Crystal & Symmetry & Theory & Result \\
\hline
HfZn7 & Fm-3m & OFR2 & volume 15 Å³/atom \\
FeNiZn₂ & #123 & BLYP & density of states within about 0.2 eV of the Fermi level 0.573 states/eV per atom; mean Fermi velocity 4.032 10⁵ m/s; spin polarisation near the Fermi level -40.98 %; largest spin moment on one atom 2.409 μB \\